DFT results

[r²SCAN] AlNiGd (112̄1) surface in P6̄2m: specific surface energy = 1.34 J m⁻²
[r²SCAN] W₅Ta₇ (130) surface in Cmmm: specific surface energy = 2.98 J m⁻²